DFT results

| Crystal | Space group | Case | Method | Remark | Shortest Cl-Ni distance [Å] | Distance of Cl from the nearest ideal Al site (a vacated one) [Å] |
|---|---|---|---|---|---|---|
| Ni3Al | Pm-3m | Cl trapped at a vacancy of Al, Cl next to 12 Ni | DFT-r2SCAN | run without spin, though r2SCAN would give the crystal moments | 2.25 | 0.44 |